DFT results

Task: estimate the HSE06 on r2SCAN geometries result for a Ga atom (bonded to 4 O; 3.64 Å from the defect) at an O vacancy holding two H (charge 0; as two H on metals; the missing O was bonded to 4 Ga; nearest metals Ga at 1.8 Å, Ga at 2.1 Å, Ga at 2.2 Å, Ga at 2.3 Å and Ga at 3.2 Å) in am-Ga2O3 (remark: such values missed their lab check; a learned potential made the glass).
Answer: C_Q (e²qQ/h) of ⁷¹Ga -19.0 MHz